r2SCAN ΔSCF on r2SCAN+rVV10 geometries predicts that an F atom (in F5Mo; bonded to Mo, and to Al of the surface; one of 3 alike) of the adsorbed product of the step MoF6 → MoF5* + F* on clean α-Al2O3(0001) (coverage 0.73 per nm²) (remark: not checked against measurements; the product may have lower forms) has an initial-state part of the F 1s shift (relative to F bonded to Mo in gaseous MoF6) of -1.63 eV.